At the HSE06 on r2SCAN geometries level, an O atom (bonded to 2 In and 1 Zn; 3.00 Å from the defect) at interstitial H (charge -1; as a hydroxyl; nearest metals Zn at 2.4 Å, Zn at 2.4 Å, Zn at 2.5 Å, In at 2.7 Å and Ga at 2.8 Å) in amorphous-phase InGaZnO4 (remark: such values missed their lab check; a learned potential made the glass; metals trap two of the electrons, and in HSE06 such forms are almost never as stable as charge +1; includes a lasting rearrangement of the glass) shows a ¹⁷O C_Q of 5.11 MHz.
At the LAK on r2SCAN geometries level, an O atom (bonded to 2 Ga and 2 Zn; 3.79 Å from the defect) at an O vacancy holding one H (charge -1; as H on metal; the missing O was bonded to 2 In, 1 Ga and 1 Zn; nearest metals In at 2.0 Å, In at 2.2 Å, Ga at 2.2 Å, Zn at 2.3 Å and Ga at 3.5 Å) in amorphous In-Ga-Zn oxide (In:Ga:Zn = 1:3:2) (remark: such values missed their lab check; a learned potential made the glass; metals trap two of the electrons, and in HSE06 such forms are almost never as stable as charge +1; the sign means little, as η is near 1) shows a ¹⁷O C_Q of 3.04 MHz.
According to DFT (r2SCAN), an O atom (bonded to 3 In at 2.07 to 2.21 Å) in amorphous In-Ga oxide (In:Ga = 2:1) (defect-free, quenched sample 1) (remark: such values missed their lab check; a learned potential made the glass) has a ¹⁷O C_Q of 3.90 MHz and an electric-field-gradient (EFG) asymmetry η of 0.23.
According to LAK on r2SCAN geometries, an O atom (bonded to 3 Ga; 2.55 Å from the defect) at an O vacancy holding one H (charge -1; as H on metal; the missing O was bonded to 3 Ga; nearest metals Ga at 1.6 Å, Ga at 1.8 Å, Ga at 2.1 Å, Ga at 3.4 Å and Ga at 3.4 Å) in amorphous ternary oxide containing gallium and zinc in a mole ratio of 5 to 1 (remark: such values missed their lab check; a learned potential made the glass; metals trap two of the electrons, and in HSE06 such forms are almost never as stable as charge +1) has a ¹⁷O C_Q of 5.78 MHz.
At the LAK on r2SCAN geometries level, an O atom (bonded to 1 In and 2 Ga; 2.98 Å from the defect) at an O vacancy (charge 0; the missing O was bonded to 1 In and 3 Ga; nearest metals Ga at 1.3 Å, In at 2.2 Å, Ga at 2.4 Å, Ga at 3.0 Å and In at 3.5 Å) in amorphous ternary oxide containing indium and gallium in a mole ratio of 1 to 5 (remark: such values missed their lab check; a learned potential made the glass) shows a ¹⁷O C_Q of 4.35 MHz.
At the HSE06 on r2SCAN geometries level, an O atom (bonded to 2 In, 1 Ga and 1 Zn; 3.57 Å from the defect) at an O vacancy holding two H (charge 0; as two H on metals; the missing O was bonded to 3 In; nearest metals In at 2.0 Å, In at 2.2 Å, In at 2.5 Å, Zn at 2.6 Å and In at 3.6 Å) in amorphous 3:1:1 indium-gallium-zinc oxide (remark: such values missed their lab check; a learned potential made the glass) shows a ¹⁷O C_Q of 3.12 MHz.
According to LAK on r2SCAN geometries, an O atom (bonded to 1 Ga and 2 Zn; to 2 Ga and 1 Zn without the defect; 3.53 Å from the defect) at an O vacancy (charge 0; the missing O was bonded to 2 Ga and 1 Zn; nearest metals Ga at 1.4 Å, Ga at 1.4 Å, Zn at 2.1 Å, In at 3.1 Å and Zn at 3.2 Å) in amorphous 1:1:2 indium-gallium-zinc oxide (remark: such values missed their lab check; a learned potential made the glass) has a ¹⁷O C_Q of -3.92 MHz.
At the HSE06 on r2SCAN geometries level, an O atom (bonded to 1 In and 3 Zn; 3.01 Å from the defect) at an O vacancy holding one H (charge -1; as H on metal; the missing O was bonded to 1 In, 1 Ga and 1 Zn; nearest metals Ga at 1.6 Å, In at 2.2 Å, Zn at 2.9 Å, In at 3.3 Å and In at 3.5 Å) in amorphous 5:1:6 indium-gallium-zinc oxide (remark: such values missed their lab check; a learned potential made the glass; it may ionize in a larger cell; metals trap two of the electrons, and in HSE06 such forms are almost never as stable as charge +1) shows a ¹⁷O C_Q of 1.59 MHz.